With r²SCAN, we obtain for ordered CsCuClI0.5Br0.5 [#38] (+1.5% [001] uniaxial strain) a theoretical band gap of 2.1 eV.
With WC, we obtain for theta-MnN [I4/mmm] (+0.8% biaxial strain in the (001) plane) a theoretical band gap of 0.0 eV.
When ZrSi2 (Cmcm) at ambient pressure is measured, the band gap is 0 eV (metallic, no gap). With MS-PBEl, we obtain for C49 zirconium disilicide (under 12 GPa pressure) a theoretical band gap of 0.0 eV.
With HSE, we obtain for LaMoN3 [#11] a theoretical band gap of 2.4 eV.
With GLLB-SC, we obtain for hafnium tetrachloride (HfCl4) [#121] a theoretical band gap of 7.8 eV.
With HSE12s+SOC, we obtain for CaLaSe2 [#166] a theoretical band gap of 0.0 eV.
With HISS, we obtain for Tl3VSe4 [#217] a theoretical band gap of 2.7 eV.
With rev-vdW-DF2, we obtain for MgB2GeN4 [#121] (-1.2% [100] uniaxial strain) a theoretical band gap of 3.0 eV.
Calculations on GeH2 [P43212] with HSE yield a theoretical band gap of 1.7 eV.
Calculations on La2MgO2 [#139] with HSE yield a theoretical band gap of 0.0 eV.
As measured, GeTe2 (phase not stated) has an optical gap of 0.84 eV (film, annealed at 60 °C, partly crystallised, Tauc plot). With HSE12, we obtain for germanium ditelluride (GeTe2) [#14] (under 6 GPa pressure) a theoretical band gap of 0.0 eV.
With TASK, we obtain for calcium peroxide (CaO2) [#71] (biaxial ε∥ = -2.25%, (100) plane) a theoretical band gap of 3.2 eV.
Calculations on AuZn2Al [#119] with HSE yield a theoretical band gap of 0.0 eV.
Calculations on Cd2HgSeTe2 [P1] with PBEsol0 yield a theoretical band gap of 1.5 eV.
Calculations on Ag2ScBO4 [I-4] (+3.6% shear strain between [100] and [001]) with mTASK yield a theoretical band gap of 1.9 eV.
With ωB97X, we obtain for ordered Hf0.25Zr0.75O2 [#21] a theoretical band gap of 10.8 eV.
With GGA-PBEsol, we obtain for Cs3Sc2AlSb3H3 [R3] a theoretical band gap of 1.5 eV.
With HSE, we obtain for Mg2Ge4S3Se3 [Cm] a theoretical band gap of 0.9 eV.
With HSE, we obtain for L10 iron platinum (under 3 GPa pressure) a theoretical band gap of 0.0 eV.
In the lab, unstrained SiC (2H, P63mc) shows a band gap of 3.3 eV (indirect). Calculations on 2H-silicon carbide [#186] (+0.5% [11-20] uniaxial strain) with LDA (VWN) yield a theoretical band gap of 2.2 eV.
In the lab, BaPtSi3 (I4mm) shows a band gap of 0 eV (BaNiSn3 type, a metal, no gap). With HSE12s, we obtain for BaPtSi3 [#107] a theoretical band gap of 0.0 eV.
Calculations on Al2Tl2SSe3 [P3m1] with GW (G0W0@HSE06) yield a theoretical band gap of 0.4 eV.
Calculations on ordered HfSe1.75S0.25 [#8] with rVV10 yield a theoretical band gap of 0.5 eV.
With HSEsol, we obtain for cubic perovskite BaMoO3 [Pm-3m] a theoretical band gap of 0.0 eV.